DFT results

| crystal | space group | system | functional | remark | result |
|---|---|---|---|---|---|
| tetragonal CaMgPt2Al(100) surface | I-4m2 | 8.2 Å thick | rev-vdW-DF2 | doubtful: it includes the strain energy of another functional's geometry | E_surf 1.22 J m⁻² |
| delta-HfN | - | - | M06-SX | - | electronic DOS in a window of about ±0.4 eV centered on the Fermi energy 0.218 states/eV per atom |
| NbCo4Ag | F-43m | neutral H interstitial, 24-atom cell | DFT-HSE06 | - | total spin magnetic moment of the cell 23.89 Bohr magnetons; maximum site-projected spin moment 2.112 Bohr magnetons |
| tetragonal NaLiBeGeSe4 | I-4 | - | DFT-HSE06 | - | computed electronic band gap 3.10 eV |
| monoclinic CuF3 | C2/m | two-dimensional structure, layer count 2 | r2SCAN+D3(BJ) | - | maximum site-projected spin moment 1.204 Bohr magnetons |
| rhombohedral Mg2Sc2Ag3 | R-3m | - | DFT-PBEsol | - | V/N 20.1 Å3/atom |
| tetragonal CeZn2Al2 | I4/mmm | - | DFT-PBEsol | - | lattice parameter a 4.150 Å; lattice parameter c 10.73 Å; calculated density 5.836 g/cm3; average nearest-neighbor distance ⟨d_NN⟩ 2.612 Å; separation of the closest pair of atoms 2.391 Å |
| hexagonal Hf3Pd2CuZn3 | P-62m | In atom occupying a Zn lattice site, 16.7% In doping | DFT-r2SCAN | - | lattice parameter a 7.281 Å; lattice parameter c 3.291 Å; mean dopant–neighbour distance over the 4 closest atoms 2.711 Å; volumetric strain based on volume per atom 2.098 % |
| La2RhNiB2N2 | P-4m2 | Al substituting for B, 12.5% Al | HISS | - | electronic DOS in a window of about ±0.4 eV centered on the Fermi energy 0.224 states/eV per atom |
| FeCo2Ga | Fm-3m | Ge substituting for Ga, 1 in 8 | BEEF-vdW | doubtful: it includes the strain energy of another functional's geometry | substitutional energy 0.07 eV |
| cubic Ta2VFe(110) surface | Fm-3m | 4.3 Å thick | HISS | doubtful: it includes the strain energy of another functional's geometry | E_surf 2.89 J m⁻² |
| tetragonal Sc5IrNi4(101) surface | P4/mmm | 9.2 Å thick | HSEsol+SOC | doubtful: it includes the strain energy of another functional's geometry | E_surf 2.07 J m⁻² |
| monoclinic Pd3Ni7 | C2/m | - | DFT-r2SCAN | - | electronic DOS in a window of about ±0.4 eV centered on the Fermi energy 1.152 states/eV per atom; spin polarisation near the Fermi level -76.11 %; maximum site-projected spin moment 0.861 Bohr magnetons |
| orthorhombic Ga2AlP2Sb(100) surface | Imm2 | 8.0 Å thick | DFT-HSE06 | - | average nearest-neighbor distance ⟨d_NN⟩ 2.392 Å; film thickness measured between the outermost atomic centers 6.955 Å; separation of the closest pair of atoms 2.327 Å |
| tetragonal ZrMoO4 | I41/amd | - | DFT-r2SCAN | - | ΔE_f -2.80 eV atom⁻¹ |
| tetragonal RbNaS | P4/nmm | Pt atom occupying a Na lattice site, 1 in every 8 substituted | DFT-PBEsol | - | total spin magnetic moment of the cell 0.999 Bohr magnetons; maximum site-projected spin moment 0.457 Bohr magnetons |